Simulation summary

According to PBE0@PBE, InB₂N₃ [Cmc2₁] has a calculated energy band gap of 2.8 eV.

At the PBE0 level, boron orthophosphate [I4̄] (P = 15 GPa) shows a calculated energy band gap of 10.6 eV.

At the HSE06@PBE level, alpha-quartz silicon(IV) oxide (uniaxial strain ∥ [0001]: +2.25%) shows a calculated energy band gap of 7.6 eV. Measurements on unstrained SiO2 (quartz, P3121) find a band gap of 9.0 eV (approximate).

At the LAK level, Ge₂SnSiO₈ [Pmmm] (with the lattice vectors of Hf₂SnSiO₈) shows a calculated energy band gap of 0.8 eV.

At the r2SCAN meta-GGA level, orthorhombic dicalcium silicide (uniaxial strain ∥ [010]: -3%) shows a calculated energy band gap of 0.7 eV. When unstrained Ca2Si (Pnma) is measured, the band gap is 0.9 eV (298 K, from conductivity slope or optical absorption edge, not stated which).

At the HSE06@PBE level, SiGe [Pmma] shows a calculated energy band gap of 0.9 eV. In the lab, Si0.5Ge0.5 (alloy, amorphous) shows an optical gap of 1.43 eV (film, hydrogenated a-Si,Ge:H, about 50 at.% Ge, magnetron sputtered, Tauc plot).

According to HSEsol, Al4TeSe2S [P3m1] (+0.75% shear strain between [1-100] and [0001]) has a calculated energy band gap of 1.2 eV.

At the HSE06@PBE level, GeSi₉ [Cm] (P = 6 GPa) shows a calculated energy band gap of 1.0 eV.

According to HSE06@PBE, PbCdF₄ [P4/mmm] (under uniaxial strain of +3% in the [110] direction, other dimensions fixed) has a calculated energy band gap of 4.3 eV.

According to DFT (PBEsol), TaTi3N4 [Pmm2] has a calculated energy band gap of 0.0 eV.

At the GW (G₀W₀@PBE) level, sodium metaniobate [R3m] (+6.75% shear deformation between [11̄00] and [112̄0]) (remark: doubtful: the cells may differ in a second way, such as a distortion that only some of them made, so their differences needn't come from the stated change) shows a calculated energy band gap of 3.5 eV. Measurements on unstrained NaNbO3 (Pbcm) find a band gap of 3.48 eV.

At the PBE0@PBE level, SiZrO₄ [P2₁/c] (P = 3 GPa) shows a calculated energy band gap of 5.5 eV. In the lab, SiZrO4 (amorphous) at ambient pressure shows a band gap of 6.0 eV.

At the HSE06@PBE level, indium sulphide [R3̄c] ((112̄0) in-plane biaxial strain of +1.5%) shows a calculated energy band gap of 1.3 eV. Experimentally, unstrained In2S3 (β, I41/amd) has a band gap of 2.0 eV (direct).

At the r2SCAN meta-GGA level, a two-dimensional (2D) nanosheet of VSSe shows a calculated energy band gap of 0.0 eV.

According to DFT (PBE), Ag₄Bi [Ccce] (P = 1 GPa) has a calculated energy band gap of 0.0 eV.

According to GW (G₀W₀@PBE), wurtzite gallium monoarsenide [P6₃mc] has a calculated energy band gap of 0.9 eV. Measurements on GaAs (F-43m) find a band gap of 1.42 eV (300 K, bulk).

According to rev-vdW-DF2, TiCo₆Ge₆ [P6/mmm] has a calculated energy band gap of 0.0 eV.

According to r2SCAN meta-GGA, a sheet of Pt2STe (+0.5% uniaxial strain along a shortest lattice vector) has a calculated energy band gap of 0.0 eV.

According to GW (G₀W₀@PBE), SnPtS₄ [P2/m] ((001) in-plane biaxial strain of -1%) has a calculated energy band gap of 1.5 eV.

According to GW (G₀W₀@PBE), InAlN₂ [P3m1] has a calculated energy band gap of 1.7 eV. When Al0.5In0.5N (alloy, wurtzite, P63mc) is measured, the optical gap is 2.56 eV (film, sputtered on sapphire, degenerate n-type 10^20-10^21 cm-3, Burstein-Moss shifted).

At the WC level, Hf3WFe8 [P3m1] shows a calculated energy band gap of 0.0 eV.

At the HSE06@PBE level, Ca₂HfZrO₆ [P4/mmm] shows a calculated energy band gap of 5.4 eV.

According to DFT-LDA, Cd₂Zn₂TeSe₃ [Fmm2] has a calculated energy band gap of 0.4 eV.

At the B3LYP level, Ti₂CO₂ [I4̄m2] (P = 8 GPa) shows a calculated energy band gap of 2.1 eV.

At the DFT (PBE) level, Ti4C3N [Pm-3m] (+0.8% biaxial strain in the (001) plane) shows a calculated energy band gap of 0.0 eV.

At the HSE06@PBE level, indium monophosphide ((001) in-plane biaxial strain of -4.5%) shows a calculated energy band gap of 1.2 eV. In the lab, unstrained InP (sphalerite, F-43m) shows a band gap of 1.35 eV (at Γ).

According to HSE06@PBE, Ga₈Se₇S [Cm] (+0.75% shear deformation between [100] and [010]) has a calculated energy band gap of 1.6 eV.

At the WC level, VW₃CN₃ [P3m1] shows a calculated energy band gap of 0.0 eV.

At the r2SCAN meta-GGA level, NbAg [P4/nmm] ((001) in-plane biaxial strain of +1%) shows a calculated energy band gap of 0.0 eV.

At the RPBE level, a sheet of GeSb2Te4 (+1% uniaxial strain along a shortest lattice vector) shows a calculated energy band gap of 0.8 eV.

At the LDA (VWN) level, Ba2SnTiO6 [Fm-3m] (+2% uniaxial strain along [001]) shows a calculated energy band gap of 2.8 eV.

According to HSE06 hybrid DFT, In3Ga2AlAs6 [P3m1] has a calculated energy band gap of 0.5 eV.